DFT results

Task: estimate the rev-vdW-DF2 result for SiH$_2$CH$_3$* on Co–Si-terminated CoSi(100) with 1.9 preadsorbed Cp groups per nm² (1.56 nm² surface supercell) (remark: this method missed its lab check on clean surfaces; the clean surface's cell may differ in width).
Answer: change in adsorption energy from the clean surface (positive if weaker) -0.05 eV

Task: estimate the r2SCAN+rVV10 result for the 8-cation-layer α-Al$_2$O$_3$(01-12) slab (corundum, R-3c) in vacuum (indexed with a = 4.8 Å, b = 4.8 Å, c = 13.0 Å, 1 × (3 O → 2 N) per face per 24 Å² cell) (remark: not checked against measurements; the k-mesh can miss a band edge).
Answer: ionisation energy (mean of both faces) 6.13 eV, electron affinity (mean of both faces) 2.85 eV and calculated band gap (counting any surface states) 3.28 eV

Q: What does HSE06 hybrid DFT give for Ru on Al's site in wurtzite AlN (space group P63mc) (charge +2, spin 1/2, about Cs symmetry, nucleus: Al with 4 N at 1.86 to 1.96 Å, 3.18 Å from the atom with the most spin, mean of 2 alike) (remark: the isotropic part lacks core polarization)?
A: The principal ²⁷Al hyperfine value (smallest in size) is 12.1 MHz, the principal ²⁷Al hyperfine value (middle in size) is 12.5 MHz and the principal ²⁷Al hyperfine value (largest in size) is 19.0 MHz.

Task: estimate the B3LYP-D4/C-PCM result for the Si(OSiH$_3$)(OH)$_2$-OSiH$_3$ cluster model of SiO$_2$ at the first transition state of silicon–oxygen bond scission by OH⁻ in water (6 further explicit waters, etchant at 1 mol/L, associative path; at this point: Si-O forms and H transfer).
Answer: Si-O distance (bond to the leaving group) 1.678 Å, magnitude of the imaginary frequency 190 cm-1, Si-O distance (forming bond) 2.398 Å and angle between the forming bond and the bond to the leaving group 174 degrees

Q: What does HSE06 on r2SCAN+rVV10 geometries give for an α-In$_2$Se$_3$-type monolayer of AlInSe$_2$Te with Se-Al-Te-In-Se stacking from the bottom (AbCaB phase, octahedral–octahedral, middle anion central, in-plane lattice held at the polar value, zero at the polar form with the fourfold cation beneath) (remark: not checked against measurements; rough at this method's coarser settings)?
A: The energy relative to the polar form is 104.67 meV per 5-atom cell.

Q: What does r2SCAN ΔSCF on r2SCAN+rVV10 geometries give for an O atom (bonded to 2 H, and to Si of the surface) of intact adsorbed H2O on bare Si0.5Ge0.5(100), with buckled dimers (p(2×2)) (coverage 0.82 per nm²) (remark: one random arrangement of the alloy)?
A: The core-level O 1s binding energy (from the vacuum level of the adsorbate-free surface, calibrated to one measured line) is 539.90 eV.

Q: What does PBEsol on HSE06 geometries give for a Cr$_{B}$ center in c-boron nitride (charge 0, spin 3/2, about C2v symmetry, nucleus: N with 4 B at 1.53 to 1.57 Å, 3.99 Å from the atom with the most spin, mean of 2 alike)?
A: The isotropic ¹⁴N hyperfine coupling a is 2.81 MHz, the axial ¹⁴N hyperfine coupling b (A∥ = a + 2b) is 0.28 MHz, the quadrupole coupling eQVzz/h of ¹⁴N is -0.54 MHz and the net spin on the atom (in its Voronoi cell) is 0.012 electrons.

Task: estimate the r2SCAN meta-GGA result for a Zn atom (bonded to 4 O; 2.81 Å from the defect) at interstitial H (charge +1; as a hydroxyl; nearest metals In at 2.4 Å, Zn at 2.4 Å, Zn at 2.5 Å, Zn at 2.6 Å and Zn at 2.7 Å) in amorphous mixed oxide of indium, gallium and zinc in the atomic proportions 2:1:3 (remark: not checked against measurements; a learned potential made the glass; without the cell's charged background, about 0.2 eV higher per unit of positive charge; with the core hole its sign may differ).
Answer: initial-state Zn 1s binding-energy shift (relative to its element's mean in the defect-free film) 0.04 eV and initial-state Zn 1s binding-energy shift (relative to the same atom without the defect) 0.09 eV

Task: estimate the RPBE//r2SCAN+rVV10 result for the reaction O-Ni(acac)* + H2O + H2O → O-Ni(OH)* + Hacac + H2O (co-reactant's ligand exchange; following O-H* + Ni(acac)2 → O-Ni(acac)* + Hacac; the grafted Ni is bonded to one O and one OH of the surface) on α-cristobalite SiO2(101) with 4.9 single silanols per nm² (1.63 nm² cell) (remark: not checked against measurements).
Answer: co-adsorption energy of both molecules before reaction (negative if bound) -0.58 eV, reaction energy (from the separated reactants to the separated products) 0.54 eV, reaction energy (from the separated reactants to the adsorbed products, before desorption) 0.30 eV and desorption energy of both gaseous products 0.24 eV

Q: What does DFT (PBEsol) give for the band of the O-H stretch of weakly hydrogen-bonded OH bonded to three La (the higher in wavenumber of 2 such; one mode per cell) at the reacting site before the step O-HfCl3* + H2O → O-HfCl2(OH)* + HCl (earlier: HfCl4 binds at O-H and loses Cl as HCl) on hydroxylated h-La$_2$O$_3$(0001) (10.0 OH nm⁻²) (1.2 nm² supercell) (remark: not checked against measurements; one of several forms of this termination; rough, from few k-points)?
A: The infrared intensity (per cell, summed over both in-plane directions) is 61 km/mol.

Q: What does RPBE on rescaled rev-vdW-DF2 geometries give for one substitutional Ti at a first-layer N site on TiN(100) (titanium relaxes away from the ideal site) (remark: the same calculation in rev-vdW-DF2 missed its lab check on pure metals; magnetic, but relaxed without spin; metastable, as the impurity lies lower away from the site)?
A: The substitution energy (Ti taken from solid Ti, N returned to gaseous NH3 minus 3/2 H2) is 4.16 eV.

Task: estimate the rev-vdW-DF2 result for an ordered monolayer of the thiol C7H8S (R-SH → RS* + H*, R = benzyl, H* on a surface anion) on bare wurtzite ZnO(10-10) (3.98 molecules per nm², 2 per cell) (remark: this kind of calculation missed its lab check; such changes were mostly too negative).
Answer: change in work function on coating (the step in the vacuum level, with no band bending) -0.64 eV